{"compound": "amorphous InGaZnO4 of low density (4.75 g/cm³)", "system": "Zn atom (neighbours O at 1.85, 1.95 and 2.01 Å; nearest metal In at 2.99 Å; 2.25 Å from the defect) at an O vacancy with one H 3.1 Å away (charge 0; as H on metal; the missing O was bonded to 1 In, 1 Ga and 1 Zn; the metals nearest to the vacant site are In at 1.7 Å, Zn at 2.2 Å, Zn at 3.2 Å, In at 3.4 Å and Ga at 3.4 Å)", "method": "HSE06 on r2SCAN geometries", "remark": "a learned potential made the glass; this form is never the stable one in HSE06", "net s spin on the atom (in its PAW sphere) [electrons]": 0.002, "net p spin on the atom (in its PAW sphere) [electrons]": 0.004, "net d spin on the atom (in its PAW sphere) [electrons]": 0.004}